Calculated properties

zincite (ZnO), silver–hydrogen complex (Ag_Zn–H_i), charge +1, spin 1/2, about Cs symmetry, nucleus: Zn with 4 O at 1.96 to 2.01 Å, 3.76 Å from the atom with the most spin by r²SCAN on HSE06 geometries (remark: sensitive to the k-mesh) → quadrupole coupling eQVzz/h of ⁶⁷Zn 6.60 MHz, net spin on the atom (in its Voronoi cell) 0.011 electrons